Task: estimate the r²SCAN+rVV10 result for a surface W atom (bonded to 10 W, and to O of the adsorbate; level with the adsorbate-free surface's top heavy atom; one of 2 alike) beside the adsorbed product of the step H2O → OH* + H* (H2O dissociates at a bond to H) on pristine tungsten (110) substrate (coverage = 0.88/nm2) (remark: the product may have lower forms).
Answer: smallest bonded W–W distance 2.66 Å, W-W bond length (max) 3.17 Å and bond length between surface W and adsorbate O 2.12 Å